We ran r2SCAN+rVV10 on rescaled rev-vdW-DF2 geometries on subsurface interstitial C under the Al-terminated NiAl(100) surface (1.5 C atoms/nm², most stable site 2.15 to 4.3 Å deep) (remark: the same calculation in rev-vdW-DF2 missed its lab check on pure metals) and found that its energy referenced to carbon adsorbed on the surface is 3.16 eV.